Computed values

formula	symmetry	case	method	remark	result
AlN (aluminum nitride)	-	Hf substitutional on Al, total magnetic moment 0 μB for q = +1 and 1 μB for q = 0	HSE	the carrier changes its orbital on the way; from an extrapolated curve; such barriers missed their lab check, and real ones can be far lower	classical barrier for electron capture at charge state +1 (configuration-coordinate diagram) 0.01 eV
polar orthorhombic hafnium dioxide	Pca2$_{1}$	C substitutional on O, O site surrounded by 4 Hf atoms averaging 2.18 Å away, m$_{tot}$(q = +3) = 1 μB, m$_{tot}$(q = +2) = 0 μB	HISS	it has rearranged away from the named sites; such barriers missed their lab check, and real ones can be far lower	classical barrier for electron capture at charge state +3 (configuration-coordinate diagram) 1.15 eV; Marcus barrier for electron capture in charge state +3 0.90 eV; classical hole trapping barrier from configuration-coordinate potential energy curves, defect charge +2 before capture 1.03 eV; E$_{b}$ (Marcus), hole capture, q = +2 1.02 eV
cubic Sc2O3	Ia-3	Zr on Sc's site, on the Sc site with 6 O neighbours at a mean 2.12 Å, net spin 1 μB at charge 0 and 0 μB at charge -1	DD-r2SCAN	one charge is never the lowest (negative U); such barriers missed their lab check, and real ones can be far lower	classical barrier for electron capture at charge state 0 (configuration-coordinate diagram) 0.00 eV; Marcus barrier for electron capture in charge state 0 0.00 eV
MgO	Fm-3m	interstitial O, net spin 1 μB at charge +1 and 0 μB at charge 0	HISS	the carrier changes its orbital on the way; from an extrapolated curve; such barriers missed their lab check, and real ones can be far lower	classical hole trapping barrier from configuration-coordinate potential energy curves, defect charge 0 before capture 0.05 eV
InGaZnO$_{4}$ (IGZO)	P2/m	W–Zn defect pair ($\mathrm{W_{In}}$–$\mathrm{Zn_{Ga}}$), ordered-cation cell, In site, coordination number 6 (O), d$_{avg}$ = 2.19 Å, M = 1 μB (q = +1), M = 2 μB (q = 0), metastable at q = +1	DD-r2SCAN	from an extrapolated curve; such barriers missed their lab check, and real ones can be far lower	classical hole trapping barrier from configuration-coordinate potential energy curves, defect charge 0 before capture 1.74 eV
rutile germanium oxide	P4$_{2}$/mnm	Nb substitutional on Ge, total magnetic moment 0 μB for q = +1 and 1 μB for q = 0	r²SCAN	such barriers missed their lab check, and real ones can be far lower	classical barrier for electron capture at charge state +1 (configuration-coordinate diagram) 0.04 eV; Marcus barrier for electron capture in charge state +1 0.04 eV; classical hole trapping barrier from configuration-coordinate potential energy curves, defect charge 0 before capture 0.64 eV; E$_{b}$ (Marcus), hole capture, q = 0 0.63 eV
4H-SiC	P63mc	vacancy of Si next to interstitial O, on the quasi-cubic site of Si, net spin 1 μB at charge -1 and 0 μB at charge -2, in a metastable form at charge -1	HISS	the same atoms are lower as another defect; such barriers missed their lab check, and real ones can be far lower	classical barrier for electron capture at charge state -1 (configuration-coordinate diagram) 0.02 eV; Marcus barrier for electron capture in charge state -1 0.02 eV
rutile (titania)	-	Mg substitutional on Ti, net magnetization 0 μB (q = 0), 1 μB (q = -1), metastable geometry for q = -1	HISS	the same atoms are lower as another defect; one charge is never the lowest (negative U); depends on the cell's size; the host also self-traps holes; such barriers missed their lab check, and real ones can be far lower	classical hole trapping barrier from configuration-coordinate potential energy curves, defect charge -1 before capture 1.11 eV; E$_{b}$ (Marcus), hole capture, q = -1 1.03 eV
alpha-aluminium oxide	R$\bar{3}$c	interstitial Ni atom, total magnetic moment 2 μB for q = +2 and 1 μB for q = +1	HSE	from an extrapolated curve; such barriers missed their lab check, and real ones can be far lower	classical barrier for electron capture at charge state +2 (configuration-coordinate diagram) 0.82 eV
Si (silicon)	-	Zn–Na defect pair ($\mathrm{Zn_{Si}}$–$\mathrm{Na_{i}}$), total magnetic moment 1 μB for q = 0 and 0 μB for q = -1	DD-r2SCAN	from an extrapolated curve; such barriers missed their lab check, and real ones can be far lower	classical barrier for electron capture at charge state 0 (configuration-coordinate diagram) 0.41 eV
wurtzite ZnO	P63mc	P on O's site, net spin 0 μB at charge +5 and 1 μB at charge +4, in a metastable form at charge +5	DD-r2SCAN	it has rearranged away from the named sites; the same atoms are lower as another defect; one charge is never the lowest (negative U); an unsure charge correction; such barriers missed their lab check, and real ones can be far lower	classical hole trapping barrier from configuration-coordinate potential energy curves, defect charge +4 before capture 0.03 eV
monoclinic zirconium oxide	-	F substitutional on O, O site surrounded by 3 Zr atoms averaging 2.09 Å away, m$_{tot}$(q = +1) = 0 μB, m$_{tot}$(q = 0) = 1 μB	HISS	from an extrapolated curve; such barriers missed their lab check, and real ones can be far lower	classical barrier for electron capture at charge state +1 (configuration-coordinate diagram) 0.08 eV; Marcus barrier for electron capture in charge state +1 0.10 eV
monoclinic gallia	-	Ti–vacancy defect pair ($\mathrm{Ti_{Ga}}$–$\mathrm{V_{O}}$), Ga site with 6 O neighbours at a mean 2.00 Å and O site with 4 Ga neighbours at a mean 2.01 Å, magnetic moment 0 μ_B at q = +3 and 1 μ_B at q = +2	DD-r2SCAN	one charge is never the lowest (negative U); the pair isn't bound at some charges; the host also self-traps holes; such barriers missed their lab check, and real ones can be far lower	classical hole trapping barrier from configuration-coordinate potential energy curves, defect charge +2 before capture 1.23 eV; E$_{b}$ (Marcus), hole capture, q = +2 1.02 eV
GaAs (gallium(III) arsenide)	-	Os substitutional on Ga, total magnetic moment 1 μB for q = 0 and 2 μB for q = -1	HSE	the spin is unsure; such barriers missed their lab check, and real ones can be far lower	classical barrier for electron capture at charge state 0 (configuration-coordinate diagram) 0.00 eV; Marcus barrier for electron capture in charge state 0 0.00 eV; E$_{b}$ (Marcus), hole capture, q = -1 1.88 eV
wurtzite GaN	P63mc	Fe on Ga's site next to a vacancy of Ga, net spin 2 μB at charge 0 and 3 μB at charge -1	DD-r2SCAN	the spin is unsure; may be a broken-symmetry spin state; the carrier changes its orbital on the way; from an extrapolated curve; such barriers missed their lab check, and real ones can be far lower	classical barrier for electron capture at charge state 0 (configuration-coordinate diagram) 0.84 eV
cubic indium sesquioxide	-	F–vacancy defect pair ($\mathrm{F_{O}}$–$\mathrm{V_{In}}$), In site surrounded by 6 O atoms averaging 2.19 Å away, m$_{tot}$(q = -1) = 1 μB, m$_{tot}$(q = -2) = 0 μB	HSE	one charge is never the lowest (negative U); such barriers missed their lab check, and real ones can be far lower	classical barrier for electron capture at charge state -1 (configuration-coordinate diagram) 0.01 eV; Marcus barrier for electron capture in charge state -1 0.00 eV
ZrSiO4	I41/amd	vacancy of Si, net spin 1 μB at charge -1 and 0 μB at charge -2, in a metastable form at charge -1	HSE	one charge is never the lowest (negative U); from an extrapolated curve; such barriers missed their lab check, and real ones can be far lower	classical hole trapping barrier from configuration-coordinate potential energy curves, defect charge -2 before capture 0.38 eV
zinc-blende ZnSe	F-43m	Se on Zn's site, net spin 0 μB at charge +2 and 1 μB at charge +1	DD-r2SCAN	a lower electronic state was found; the carrier changes its orbital on the way; from an extrapolated curve; such barriers missed their lab check, and real ones can be far lower	classical barrier for electron capture at charge state +2 (configuration-coordinate diagram) 0.62 eV
GaSb (gallium antimonide)	-	Ga monovacancy, total magnetic moment 2 μB for q = -1 and 1 μB for q = -2	DD-r2SCAN	the spin is unsure; depends on the cell's size; from an extrapolated curve; such barriers missed their lab check, and real ones can be far lower	classical barrier for electron capture at charge state -1 (configuration-coordinate diagram) 0.34 eV; classical hole trapping barrier from configuration-coordinate potential energy curves, defect charge -2 before capture 0.49 eV